With r²SCAN+rVV10, we obtain for GdBi (space group Fm-3m) a permittivity at 633 nm (ε1) of 8.8 and a permittivity at 633 nm (ε2) of 14.
With r²SCAN, we obtain for Sc4Ni2IrCu (space group R-3m, rhombohedral) an electrons per atom (filled shells, Sc 3d) of 1.9, a band centre from the Fermi level (filled shells, Sc 3d) of -2.31 eV, an electrons per atom (filled shells, Ni 3d) of 8.9, a band centre from the Fermi level (filled shells, Ni 3d) of -1.96 eV, an electrons per atom (filled shells, Ir 5d) of 8.1 and a band centre from the Fermi level (filled shells, Ir 5d) of -3.11 eV.
Calculations on NpSn3 (space group Pm-3m, cubic) with r²SCAN yield a largest spin moment within a sphere of 3.84 μB. Measurements on NpSn3 (Pm-3m) find an ordered moment of 0.3 μB (AuCu3 type, for Np, Mössbauer resonance).
Calculations on iron(III) bromide (space group P1, triclinic) with HSE yield a calculated band gap of 2.6 eV.
Calculations on La3Ir3Si7 (space group Amm2, orthorhombic) with r²SCAN yield a unscreened plasma energy of free electrons of 3.46 eV, a least unscreened plasma energy over polarisations of 1.86 eV, a lowest plasmon of 15.94 eV, a plasmonic quality −ε1/ε2 at 633 nm of 0.14, a sunlight absorbed by an opaque piece of 43 % and a daylight through a 10 nm film of 29 %.
With r²SCAN+U, we obtain for Na5CoO2(CO3) (space group P2) a field gradient Vzz (Co) of -1.64 ×10²¹ V/m², a field gradient's asymmetry (Co) of 0.77, a quadrupole coupling size (Co) of 16.6 MHz, a highest NQR line (Co) of 3.33 MHz, a field gradient Vzz (C) of 3.23 ×10²¹ V/m² and a field gradient's asymmetry (C) of 0.07.
With r²SCAN+SOC, we obtain for Ni4AgIn (space group F-43m, cubic) an orbital moments (spins along a, Ni) of 0.041 μB.
Calculations on NbPd2Te3 (space group P21/m) with r²SCAN+rVV10 yield a resistivity times mean free path along worst axis of 117 ×10⁻¹⁶ Ω m².